Calculated properties

Task: estimate the PBE result for neutral interstitial carbon (Cᵢ) in AsBrCr [R3m] (24-atom simulation cell, with respect to the elemental phases) (remark: doubtful: it includes the strain energy of another functional's geometry).
Answer: formation enthalpy 2.0 eV